Calculated properties

Task: estimate the LAK on r2SCAN geometries result for a Zn atom (neighbours O at 1.85, 1.86 and 1.98 Å; nearest metal Zn at 2.73 Å; 2.29 Å from the defect) at an O vacancy (charge +1; the missing O was bonded to 1 Ga and 2 Zn; nearest metals Zn at 1.7 Å, Ga at 1.7 Å, Zn at 2.3 Å, Zn at 2.6 Å and Ga at 3.3 Å) in amorphous In-Ga-Zn oxide (In:Ga:Zn = 1:3:6) (remark: not checked against measurements; a learned potential made the glass; the isotropic part lacks core polarization; this form is never the stable one in HSE06).
Answer: ⁶⁷Zn isotropic hyperfine parameter A_iso -7.9 MHz, ⁶⁷Zn hyperfine principal value (smallest in magnitude) -7.0 MHz, principal ⁶⁷Zn HFCC (middle in magnitude) -7.5 MHz and largest-magnitude principal value of the ⁶⁷Zn hyperfine tensor -9.3 MHz

Task: estimate the LAK on r2SCAN geometries result for a Zn atom (neighbours O at 1.86, 1.88 and 1.91 Å; nearest metal Ga at 3.06 Å; 4.62 Å from the defect) at an O vacancy (charge +1; the missing O was bonded to 1 Ga and 2 Zn; nearest metals Ga at 1.8 Å, Zn at 2.6 Å, Zn at 2.8 Å, In at 3.0 Å and Ga at 3.7 Å) in amorphous InGaZnO4 of low density (4.75 g/cm³) (remark: not checked against measurements; a learned potential made the glass; the isotropic part lacks core polarization; this form is never the stable one in HSE06).
Answer: ⁶⁷Zn isotropic hyperfine parameter A_iso 18.2 MHz, ⁶⁷Zn hyperfine principal value (smallest in magnitude) 17.3 MHz, principal ⁶⁷Zn HFCC (middle in magnitude) 18.0 MHz and largest-magnitude principal value of the ⁶⁷Zn hyperfine tensor 19.4 MHz

Task: estimate the LAK on r2SCAN geometries result for a Zn atom (neighbours O at 1.95, 2.00, 2.02 and 2.02 Å; nearest metal Zn at 2.74 Å; 2.42 Å from the defect) at interstitial H (charge 0; as H on metal; nearest metals Zn at 1.7 Å, Zn at 1.7 Å, Zn at 2.4 Å, Zn at 2.7 Å and Zn at 2.8 Å) in a-InZnO (In:Zn = 1:5) (remark: a learned potential made the glass; the isotropic part lacks core polarization; this form is never the stable one in HSE06).
Answer: ⁶⁷Zn isotropic hyperfine parameter A_iso -9.3 MHz, ⁶⁷Zn hyperfine principal value (smallest in magnitude) -8.8 MHz, principal ⁶⁷Zn HFCC (middle in magnitude) -9.4 MHz and largest-magnitude principal value of the ⁶⁷Zn hyperfine tensor -9.8 MHz

Task: estimate the HSE06 on r2SCAN geometries result for a Zn atom (neighbours O at 1.92, 1.93 and 2.04 Å; nearest metal In at 2.88 Å; 1.83 Å from the defect) at an O vacancy (charge +1; the missing O was bonded to 3 In and 1 Zn; nearest metals Zn at 1.8 Å, In at 2.3 Å, In at 2.5 Å, In at 2.8 Å and In at 2.9 Å) in amorphous In-Ga-Zn oxide (In:Ga:Zn = 5:1:6) (remark: not checked against measurements; a learned potential made the glass; it may ionize in a larger cell; the isotropic part lacks core polarization; this form is never the stable one in HSE06).
Answer: ⁶⁷Zn isotropic hyperfine parameter A_iso 215 MHz, ⁶⁷Zn hyperfine principal value (smallest in magnitude) 206 MHz, principal ⁶⁷Zn HFCC (middle in magnitude) 208 MHz and largest-magnitude principal value of the ⁶⁷Zn hyperfine tensor 230 MHz